Q: What does r2SCAN ΔSCF on r2SCAN+rVV10 geometries give for a surface Hf atom (bonded to 6 O, and to O of the adsorbate; 1.6 Å below the adsorbate-free surface's top heavy atom) beside the adsorbed product of the step O-H* + Ir(acac)3 → O-Ir(acac)2* + Hacac on monoclinic HfO$_2$($\bar{1}$11) hydroxylated to 2.3 bridged and 2.3 terminal OH groups/nm² (areal coverage of 0.76 per square nanometer) (remark: its lab check passed, but had no case like this; its calibration, in a metal, may not carry over; the product may have lower forms; less sure for a transition metal in a compound)?
A: The E$_B$(Hf 4f7/2) (adsorbate-free surface E$_{vac}$ = 0, calibrated to one experimental line) is 21.45 eV.